Simulation summary

compound  system  functional  remark  log10 of the lowest-barrier hop's rate per second (charge 0, H2 moves to another place, at 100 °C)  log10 of the lowest-barrier hop's rate per second (charge 0, H2 moves to another place, at 250 °C)  log10 of the lowest-barrier hop's rate per second (charge 0, H2 moves to another place, at 400 °C)
an interstitial H2 molecule in amorphous In-Ga-Zn oxide (In:Ga:Zn = 1:4:1)  mean over sites beside voids  HSE06 (relaxed in HSE06) + transition-state theory with r2SCAN prefactors  a learned potential made the glass; not checked against measurements  -2.5  1.8  4.2